DFT results

rVV10 run on C14H12N2Se4 (space group P-1) finished: D(E) averaged from about 0.4 eV below to about 0.4 eV above EF = 0.107 states/eV per atom
r²SCAN run on monoclinic Co8AgNiPt2 (space group P2/m, monoclinic), +2% [010] uniaxial strain finished: D(E) averaged from about 0.4 eV below to about 0.4 eV above EF = 0.748 states/eV per atom, electron spin polarization in an energy window around EF = -65.49 %, max. atomic spin moment ms = 2.119 μB, strain energy = 1.131 meV per atom, longitudinal stress in uniaxial tension (+) or compression (−) = 1.383 GPa
GGA-PBEsol run on tetragonal Ga2NiCuZr8 (space group P422, tetragonal) finished: D(E) averaged from about 0.4 eV below to about 0.4 eV above EF = 1.214 states/eV per atom
GGA-PBEsol run on orthorhombic Sn4Mn4YGd2 (space group Immm, orthorhombic) (remark: not the ground state) finished: D(E) averaged from about 0.4 eV below to about 0.4 eV above EF = 0.980 states/eV per atom, electron spin polarization in an energy window around EF = -41.83 %, max. atomic spin moment ms = 7.001 μB
GGA-PBEsol run on orthorhombic GaCu2AgTe4 (space group Amm2, orthorhombic) finished: D(E) averaged from about 0.4 eV below to about 0.4 eV above EF = 0.472 states/eV per atom, ΔE relative to the I-42m configuration = 5.083 meV per atom
r2SCAN-L run on monoclinic Pt3Pd9Hf2Sc2 (space group C2/m, monoclinic) finished: D(E) averaged from about 0.4 eV below to about 0.4 eV above EF = 0.474 states/eV per atom
LAK run on Ca8Ni3Pt (space group Pm) finished: D(E) averaged from about 0.4 eV below to about 0.4 eV above EF = 0.699 states/eV per atom
HSE run on rhombohedral Ni2Co2PtSi10 (space group R3m, rhombohedral), under 3 GPa finished: D(E) averaged from about 0.4 eV below to about 0.4 eV above EF = 0.148 states/eV per atom
r²SCAN run on tetragonal Au7Mn (space group I4/mmm, tetragonal) finished: D(E) averaged from about 0.4 eV below to about 0.4 eV above EF = 0.329 states/eV per atom, max. atomic spin moment ms = 4.511 μB
GGA-PBEsol run on rhombohedral Ti2W3Si2C7 (space group R3m, rhombohedral), under 1.5 GPa (remark: doubtful: the average over energy may be far from the value at the Fermi level itself, and can even change the other way) finished: D(E) averaged from about 0.4 eV below to about 0.4 eV above EF = 0.399 states/eV per atom
HSE run on tetragonal Ga2ZnY3 (space group I4/mmm, tetragonal), (001) plane strained biaxially by +3% finished: D(E) averaged from about 0.4 eV below to about 0.4 eV above EF = 0.423 states/eV per atom
r²SCAN run on cubic GaAl3Ni4Mn4Nb4 (space group P-43m, cubic) finished: D(E) averaged from about 0.4 eV below to about 0.4 eV above EF = 0.733 states/eV per atom, GH = 72.62 GPa, VRH Young's modulus = 194.7 GPa, c11 = 251.0 GPa, c12 = 180.2 GPa, c44 = 117.0 GPa
GGA-PBEsol run on monoclinic Y5LaAs6 (space group C2/m, monoclinic), (010) plane strained biaxially by +2% finished: D(E) averaged from about 0.4 eV below to about 0.4 eV above EF = 0.138 states/eV per atom, strain energy = 9.053 meV per atom, avg. in-plane stress (+ = tension) = 2.935 GPa
r²SCAN run on tetragonal AlNi12P3 (space group P4/mmm, tetragonal), (100) plane strained biaxially by +0.8% finished: D(E) averaged from about 0.4 eV below to about 0.4 eV above EF = 0.744 states/eV per atom, strain energy = 1.233 meV per atom, avg. in-plane stress (+ = tension) = 2.265 GPa
r2SCAN+rVV10 run on Sn2W2S3Se5 (space group P3m1) finished: D(E) averaged from about 0.4 eV below to about 0.4 eV above EF = 0.267 states/eV per atom
GGA-PBEsol run on monoclinic PtNb2Ta8 (space group C2/m, monoclinic) finished: D(E) averaged from about 0.4 eV below to about 0.4 eV above EF = 0.911 states/eV per atom